Simulation summary

Y4In2O9 (Cm) by LDA (remark: doubtful: it includes the strain energy of another functional's geometry) => ΔHf -3.28 eV atom⁻¹
β-elemental mercury, neutral single vacancy (V_Hg), 32-atom supercell, elemental reference states by HSE06 (remark: doubtful: it includes the strain energy of another functional's geometry) => E_form -0.07 eV
Fr2AgSbCl6 (Fm-3m), neutral vacancy on the Fr sublattice (V_Fr), 30 atoms per supercell by r2SCAN => avg. 1NN radial relaxation around the defect (+ outward, − inward) 0.034 Å, maximum host-atom displacement 0.088 Å
Zr5Ti4Ir4 (I4/m), (110) surface, 7.5 Å film by LDA => N(E) within ~0.2 eV of EF 1.447 states/eV per atom
ordered Ta0.5Nb0.5C (I4_1/amd), (001) facet, 11.1 Å thick film by OFR2 => E_vac − EF 3.61 eV
CaNiPN (P4/nmm), (100) facet, 7.2 Å thick film by LDA => E_vac − EF 3.42 eV
Bi4TeSe5 (Cm) by SevenNet-0+D3(BJ) (machine-learned potential) => G_VRH 12.03 GPa, Hill-averaged Young's modulus 32.52 GPa, maximum phonon frequency at Γ (simulation cell) 166.2 1/cm, mixing energy relative to Bi2Te3 and Bi2Se3 in the R3m structure -3.619 meV/atom, ν (Hill average) 0.352
ordered In0.4Al0.6P (R3m), (11-20) facet, 6.0 Å thick film by PBEsol+D3(BJ) (remark: doubtful: it includes the strain energy of another functional's geometry) => surface energy γ 1.13 J/m^2
AsSe2, neutral vacancy on the Se sublattice (V_Se) (next to 1 As) in a sheet, 30 atoms per supercell by LDA (remark: doubtful) => electron affinity 4.28 eV
Rh4Pt (I4/m) by r²SCAN+SOC => N(E) within ~0.2 eV of EF 1.353 states/eV per atom
Mo2Ru3Co3 (P-6m2), substitutional Cr impurity at the Mo site (Cr_Mo) (site 2 of 2), 1 out of 6 by PBEsol => N(E) within ~0.4 eV of EF 0.976 states/eV per atom
Ca3Mg2Al (Cmmm) by r2SCAN => lattice parameter a 5.417 Å, unit cell dimension b 16.30 Å, c-axis length 7.926 Å
Ba2Sr2PBr5 (Immm) by MACE-MPA-0+D3(BJ) (machine-learned potential) => average volume per atom 35.0 Å^3/atom
Ca5P3H (P63/mcm), neutral Ar interstitial, 36-atom cell, from the pure elements by SOGGA (remark: doubtful: it includes the strain energy of another functional's geometry) => E_form 3.29 eV
Nb8In (I4/mmm), (110) facet, 13.9 Å thick film by PET-OMat-S (machine-learned potential) => surface energy γ 2.24 J/m^2
Ag2AlAsS4 (P1), neutral interstitial He atom (He_i), 32 atoms per supercell by HSE06 => theoretical largest energy gap near the Fermi level 2.249 eV, theoretical energy separation between the highest filled and lowest empty states 2.249 eV